Simulation summary

RPBE ΔSCF on r²SCAN+rVV10 geometries run on pristine Ru(0001), surface Ru atom (bonded to 9 Ru, and to Al of the adsorbate; level with the adsorbate-free surface's top heavy atom) beside intact adsorbed AlMeCl2, coverage 0.99 per nm² (remark: its lab check passed, but had no case like this; at best metastable, as a reacted form is lower) finished: E_B(Ru 3d5/2) (E_F = 0, calibrated to one experimental line) = 279.54 eV, binding energy offset of the ruthenium 3d5/2 photoemission peak from the substrate's own peak = -0.46 eV